Compound & Space group & System & Functional & Bader charge on Se for defect charge state q = 0 [e] \\
\hline
body-centered tetragonal NbO2 & I41/a & selenium-on-oxygen substitution (SeO), 16f position, CN = 3 (Nb), average neighbour distance 2.04 Å & r²SCAN & -0.79 \\
1T-HfS2 & - & selenium-on-sulfur substitution (SeS) & r2SCAN+rVV10 & -1.01 \\